DFT-HSE06 run on Li₃SbSe₄ [Pmn2₁, No. 31] finished: computed minimum direct band gap = 2.58 eV
DFT-r2SCAN run on NiAcC₂(112) surface [P4/nmm, No. 129], no spin finished: work function φ = 2.2 eV
the study of a defect (r2SCAN, against HSE06's band edges) run on wurtzite beryllium telluride [P6₃mc, No. 186], Sb-for-Te substitution finished: defect formation energy at mid-gap under the most favorable growth conditions = 0.20 eV
r2SCAN+rVV10 run on GaInS₃ [P31c, No. 159] finished: formation energy per atom = -0.8 eV/atom
DFT-r2SCAN run on Ni₅Co₄Mn [Cmmm, No. 65] finished: density ρ = 8.90 g cm⁻³, E_coh = 4.61 eV/atom, electronic DOS g(EF) = 0.63 per eV per atom
r2SCAN+rVV10 run on Mg₁₈GeSe₆S₁₃ [P1, No. 1] finished: computed E_gap = 2.5 eV
DFT-r2SCAN run on GaZn₃Li₃As₄ [P4̄3m, No. 215] finished: formation energy per atom = -0.6 eV/atom
DFT-r2SCAN run on Hg₆Zr₁₃N₈(0001) surface [P3̄m1, No. 164] (remark: on (0001), nearest to Hg) finished: H₂O dissociation barrier starting from the gas-phase molecule at the r2SCAN level = 1.07 eV, energy barrier for H₂O dissociation from the molecularly adsorbed state (r²SCAN) = 1.34 eV, transition-state energy ETS for dissociative adsorption of H₂O (r²SCAN) = 1.07 eV